We ran r2SCAN+rVV10 on the reaction HfCp(NMe2)3 → C11H22HfN3* + H* (by C-H scission; HfCp(NMe2)3 = (cyclopentadienyl)tris(dimethylamido)hafnium) at a full inhibitor layer of butanoic acid (bound by nPrCOOH → C4H7O* + O* + ½ H2; 4.0 per nm²) on clean W(110) (1.48 nm² surface unit cell) and found that its transition-state Bader charge of the reacting W atom is 0.78 e, its transition-state Bader charge of the reacting C atom is 0.57 e and its transition-state Bader charge of the reacting H atom is -0.28 e.